Computed values

Formula & Symmetry & System & Theory & Result \\
\hline
zinc-blende GaAs & - & - & AMSET without the carriers' screening of phonons (r2SCAN's bands fitted to HSE06's, with spin-orbit coupling) & AMSET hole drift mobility at T = 600 K 129 cm2/V·s; AMSET-calculated p-type power factor maximized over carrier concentration at 600 K 39.8 μW/(cm K²); AMSET-predicted Seebeck coefficient α at n$_h$ = 10¹⁹ cm⁻³ and T = 600 K 352 uV/K; dimensionless figure of merit at 600 K, optimized over hole concentration, for an assumed phonon thermal conductivity 1.01; μ$_h$ (AMSET, 600 K, second-best axis) 129 cm2/V·s; intrinsic hole–polar-phonon scattering rate at 600 K 27.1 per ps \\
chalcostibite CuSbS2 & Pnma & temperature: 600, bands: hse06, doping: 19 & Boltzmann transport with scattering in proportion to the density of states (r2SCAN's bands fitted to HSE06's, with spin-orbit coupling) & thermopower at n = 10¹⁹ cm⁻³ and T = 600 K with a scattering rate proportional to the density of states -454 uV/K; Seebeck coefficient at 600 K and a hole concentration of 10¹⁹ cm⁻³ (scattering rate proportional to the DOS) 490 uV/K \\